DFT results

We ran SevenNet-l3i5 (machine-learned potential) on a neutral yttrium vacancy (VY) (site 2 of 3) in tetragonal SrY3Zn4 (space group P4/mmm) (relative to the pure elements, supercell of 32 atoms) and found that its formation energy is 1.31 eV.
We ran DFT-HSE06 on a neutral Ba interstitial in Ba4SrSn3O12 (space group Im-3m) (40-atom cell, from the pure elements) (remark: doubtful: it includes the strain energy of another functional's geometry) and found that its formation energy is -1.51 eV.
We ran DFT-HSE06 on a neutral tellurium vacancy (VTe) (next to 4 Tl and 2 Zr) in monoclinic Tl4ZrTe4 (space group C2/m) (relative to the pure elements, supercell of 27 atoms) (remark: doubtful: it includes the strain energy of another functional's geometry) and found that its formation energy is 2.19 eV.
We ran r2SCAN+rVV10 on a neutral Ni-on-Hf antisite in Hf2CoNi3Si4 (space group P-4m2) (40-atom cell, from the pure elements) (remark: doubtful: it includes the strain energy of another functional's geometry) and found that its formation energy is 3.63 eV.
We ran mBEEF on a neutral platinum vacancy (VPt) (next to 3 S and 3 Se) in trigonal TaPt2SSe5 (space group P3m1) (relative to the pure elements, supercell of 36 atoms) (remark: doubtful: it includes the strain energy of another functional's geometry) and found that its formation energy is 4.35 eV.
We ran PET-OMat-S (machine-learned potential) on a neutral hafnium antisite on the zirconium site (HfZr) in monoclinic Ca2HfZrSb4 (space group P2/m) (relative to the pure elements, supercell of 32 atoms) and found that its formation energy is 0.30 eV.
When a neutral lanthanum vacancy (VLa) in orthorhombic La2Rh3PtP4 (space group C222) (relative to the pure elements, supercell of 30 atoms) is calculated with PET-OMat-S (machine-learned potential), the formation energy is 4.55 eV.
We ran DFT-r2SCAN on the neutral aluminum self-interstitial (Al_i) in monoclinic Ga2AlP3 (space group Cm) (relative to the pure elements, supercell of 36 atoms) and found that its formation energy is 4.35 eV.
We ran SOGGA11 on a neutral Pd vacancy (8-fold site) in MgY2Pd3Al4 (space group P-4m2) (40-atom cell, from the pure elements) (remark: doubtful: it includes the strain energy of another functional's geometry) and found that its formation energy is 2.26 eV.
We ran DFT-r2SCAN on a neutral zirconium vacancy (VZr) (8-fold site) in triclinic Zr3Pd4Sb4 (space group P1) (relative to the pure elements, supercell of 33 atoms) and found that its formation energy is 2.42 eV.
We ran DFT-PBEsol on a neutral Al vacancy in Pd5Al3 (space group P63/mcm) (32-atom cell, Al-rich) and found that its formation energy is 2.85 eV.
When a neutral strontium vacancy (VSr) (17-fold site) in monoclinic Sr3Ag8In3 (space group C2/m) (relative to the pure elements, supercell of 28 atoms) is calculated with DFT-r2SCAN, the formation energy is 2.82 eV.
When a neutral magnesium vacancy (VMg) in monoclinic MgAl4O7 (space group C2/c) (relative to the pure elements, supercell of 48 atoms) is calculated with DFT-PBEsol, the formation energy is 9.84 eV.
We ran DFT-PBEsol on a neutral gallium antisite on the phosphorus site (GaP) (site 3 of 3) in monoclinic Ga6P5Sb (space group Cm) (relative to the pure elements, supercell of 36 atoms) and found that its formation energy is 1.50 eV.
When a neutral Co-on-Mn antisite in MnCo7 (space group Fm-3m) (32-atom cell, Co-rich) is calculated with DFT-PBEsol, the formation energy is 0.31 eV.
We ran DFT-HSE06 on a neutral hafnium vacancy (VHf) in cubic HfFe5 (space group F-43m) (Fe-rich limit, 24-atom supercell) (remark: doubtful: it includes the strain energy of another functional's geometry) and found that its formation energy is 4.46 eV.
We ran r2SCAN+D3(BJ) on neutral oxygen at an interstitial site (O_i) in orthorhombic TiMo3S8 (space group Pmm2) (relative to the pure elements, supercell of 24 atoms) and found that its formation energy is -0.26 eV.
When a neutral hafnium antisite on the tin site (HfSn) (site 1 of 3) in trigonal HfSn3S4Se4 (space group P3m1) (relative to the pure elements, supercell of 36 atoms) is calculated with OFR2 (remark: doubtful: it includes the strain energy of another functional's geometry), the formation energy is -2.93 eV.
We ran N12 on a neutral O interstitial in Ag3MnP2O8 (space group P-1) (42-atom cell, from the pure elements) (remark: doubtful: it includes the strain energy of another functional's geometry) and found that its formation energy is 1.93 eV.
We ran BEEF-vdW on a neutral yttrium vacancy (VY) (7-fold site) in monoclinic Y4Ir4Ga (space group C2/m) (relative to the pure elements, supercell of 27 atoms) (remark: doubtful: it includes the strain energy of another functional's geometry) and found that its formation energy is 3.71 eV.
We ran DFT-PBEsol on a neutral selenium vacancy (VSe) in triclinic Ac2MnO2Se2 (space group P-1) (relative to the pure elements, supercell of 28 atoms) and found that its formation energy is 3.98 eV.
When a neutral N vacancy (site 6 of 8) in ZnN6 (space group C2) (42-atom cell, Zn-rich) is calculated with SevenNet-l3i5 (machine-learned potential), the formation energy is -0.94 eV.
When the neutral germanium self-interstitial (Ge_i) in orthorhombic Fr2GeP2 (space group Ibam) (relative to the pure elements, supercell of 30 atoms) is calculated with BLYP (remark: doubtful: it includes the strain energy of another functional's geometry), the formation energy is 1.96 eV.
When neutral copper at an interstitial site (Cu_i) in monoclinic ScGeSbTe4 (space group Cm) (relative to the pure elements, supercell of 42 atoms) is calculated with optB86b-vdW (remark: doubtful: it includes the strain energy of another functional's geometry), the formation energy is 0.01 eV.
We ran r2SCAN+SOC on a neutral Zn vacancy (site 1 of 2) in Ca5AuZn4 (space group P4/mmm) (40-atom cell, from the pure elements) (remark: doubtful: it includes the strain energy of another functional's geometry) and found that its formation energy is 0.75 eV.
When a neutral zinc antisite on the cadmium site (ZnCd) (site 3 of 3) in monoclinic Cd3Zn3S4Te2 (space group Cm) (relative to the pure elements, supercell of 36 atoms) is calculated with DFT-HSE06 (remark: doubtful: it includes the strain energy of another functional's geometry), the formation energy is -0.18 eV.
We ran SCAN on a neutral Rb vacancy in Rb2Se5 (space group C2/m) (28-atom cell, Se-rich) (remark: doubtful: it includes the strain energy of another functional's geometry) and found that its formation energy is 0.70 eV.
We ran DFT (LDA) on a neutral iodine antisite on the sodium site (INa) (site 1 of 2) in monoclinic RbNa4I5 (space group C2/m) (relative to the pure elements, supercell of 30 atoms) (remark: doubtful: it includes the strain energy of another functional's geometry) and found that its formation energy is 2.51 eV.
When a neutral barium antisite on the strontium site (BaSr) in cubic Ba2SrCa (space group F-43m) (relative to the pure elements, supercell of 32 atoms) is calculated with DFT-HSE06 (remark: doubtful: it includes the strain energy of another functional's geometry), the formation energy is 0.10 eV.
When a neutral Ir vacancy in WMoIr3Co3 (space group P-6m2) (24-atom cell, from the pure elements) is calculated with DFT-HSE06 (remark: doubtful: it includes the strain energy of another functional's geometry), the formation energy is 3.48 eV.
When a neutral gallium vacancy (VGa) (next to 1 N) in orthorhombic Ga6NP5 (space group C222) (relative to the pure elements, supercell of 24 atoms) is calculated with DFT (LDA) (remark: doubtful: it includes the strain energy of another functional's geometry), the formation energy is 4.01 eV.
When a neutral rhodium vacancy (VRh) in tetragonal RhAl3 (space group P42/mnm) (Rh-rich limit, 32-atom supercell) is calculated with DFT-r2SCAN, the formation energy is 2.82 eV.